First-principles data

DFT (PBEsol) gives the (11-20) surface of BaCu2Se2 (P-3m1) (10.4 Å film) a conduction band minimum below the vacuum level of 2.57 eV. HISS gives the (100) surface of FrLiZnPo2 (I-4m2) (4.6 Å film) a conduction band minimum below the vacuum level of 2.91 eV. Experiment gives Bi2Te3 (R-3m) an electron affinity of 5.2 eV. r²SCAN+D3(BJ) predicts that a nanosheet of orthorhombic Bi2Te3 (Pnma) (2L) has a conduction band minimum below the vacuum level of 4.13 eV. HSE06 hybrid DFT gives the (001) facet of orthorhombic KCN (Pmmn) (5.3 Å thick layer) a conduction band minimum below the vacuum level of 0.81 eV. DFT-LDA predicts that the (11-20) facet of rhombohedral GaHgSbTe (R3m) (11.1 Å thick layer) has a conduction band minimum below the vacuum level of 4.46 eV. r2SCAN meta-GGA predicts that the (010) facet of monoclinic VTiMnS4 (Cm) (4.9 Å thick layer) (remark: doubtful) has a conduction band minimum below the vacuum level of 4.87 eV. DFT-LDA predicts that a sheet of ScSe2 has a conduction band minimum below the vacuum level of 4.64 eV. HSE06 hybrid DFT predicts that the (001) surface of PtBiSe (P213) (6.4 Å film) (remark: doubtful: this k-mesh is coarse for a metal) has a conduction band minimum below the vacuum level of 4.19 eV. r2SCAN meta-GGA predicts that a neutral Se_{S} center (site 2 of 2) in a sheet of In8TeS2Se5 (32-atom supercell) (remark: doubtful) has a conduction band minimum below the vacuum level of 4.15 eV. r2SCAN meta-GGA gives the (010) facet of monoclinic Cd4S3Te (Cm) (10.6 Å thick layer) a conduction band minimum below the vacuum level of 4.06 eV. r2SCAN meta-GGA gives the (100) facet of orthorhombic AuNaO2 (Cmcm) (3.6 Å thick layer) a conduction band minimum below the vacuum level of 3.00 eV. rev-vdW-DF2 predicts that a sheet of stibnite Sb2S3 (Pnma) (2 layers) has a conduction band minimum below the vacuum level of 4.40 eV. LAK predicts that the (010) facet of orthorhombic LiCN (Pnma) (9.1 Å thick layer) has a conduction band minimum below the vacuum level of 1.81 eV. HSE06 hybrid DFT predicts that the (001) facet of tetragonal Ta2ZnO6 (P42/mnm) (13.7 Å thick layer) has a conduction band minimum below the vacuum level of 4.16 eV. optB86b-vdW predicts that the (100) surface of Cd2HgSe2Te (Imm2) (11.0 Å film) has a conduction band minimum below the vacuum level of 4.66 eV. vdW-DF3-opt2 predicts that the (10-10) facet of trigonal ZrTl2F6 (P-3m1) (21.0 Å thick layer) has a conduction band minimum below the vacuum level of 2.47 eV. HSE06 hybrid DFT gives the (100) facet of triclinic NaPSe3 (P-1) (17.6 Å thick layer) a conduction band minimum below the vacuum level of 3.94 eV. DFT (PBEsol) predicts that the (100) facet of tetragonal CaRbSb (P4/nmm) (10.7 Å thick layer) has a conduction band minimum below the vacuum level of 2.22 eV. DFT-LDA predicts that the (100) facet of tetragonal SnPb3Se4 (I4/mmm) (15.2 Å thick layer) has a conduction band minimum below the vacuum level of 4.15 eV. vdW-DF2 gives the (100) facet of tetragonal GaIn4As2Sb3 (I-4m2) (8.9 Å thick layer) a conduction band minimum below the vacuum level of 4.50 eV. TM predicts that the (100) facet of tetragonal ZrHfN2O (I4mm) (4.0 Å thick layer) has a conduction band minimum below the vacuum level of 2.01 eV. HSE06 hybrid DFT gives the (11-20) surface of ScSH (P-6m2) (5.2 Å film) a conduction band minimum below the vacuum level of 3.47 eV. DFT (PBEsol) gives the (100) surface of K4OBr2 (I4/mmm) (10.2 Å film) a conduction band minimum below the vacuum level of 1.59 eV. r²SCAN+D4 predicts that the (11-20) facet of rhombohedral HgBeS2 (R3m) (5.6 Å thick layer) has a conduction band minimum below the vacuum level of 4.09 eV. HSE06 hybrid DFT predicts that the (001) facet of scheelite-type VScO4 (7.9 Å thick layer) has a conduction band minimum below the vacuum level of 4.86 eV. mBEEF gives the (110) facet of monoclinic RbSb2 (C2/m) (8.0 Å thick layer) a conduction band minimum below the vacuum level of 2.60 eV. DFT (PBEsol) gives a Sb_{Te} center in a sheet of Mo2SSe2Te (dopant: Sb, 12.5%) (remark: doubtful) a conduction band minimum below the vacuum level of 5.09 eV. DFT-LDA predicts that the (100) surface of Ga3Al2P5 (C2) (12.9 Å film) has a conduction band minimum below the vacuum level of 3.72 eV. r²SCAN+rVV10 gives a neutral Co_{Mn} center in a sheet of CoMn2O6 (27-atom supercell) (remark: not the ground state) a conduction band minimum below the vacuum level of 7.64 eV. DFT (PBEsol) predicts that the (110) surface of Sc2InAlN4 (P4/mmm) (8.9 Å film) has a conduction band minimum below the vacuum level of 3.41 eV. DFT-LDA predicts that a nanosheet of orthorhombic Sn2SSe (Pmc21) (2L) (remark: doubtful) has a conduction band minimum below the vacuum level of 3.84 eV. HSE06 hybrid DFT predicts that the (100) surface of In3Ga2PSb4 (Imm2) (8.8 Å film) has a conduction band minimum below the vacuum level of 3.82 eV.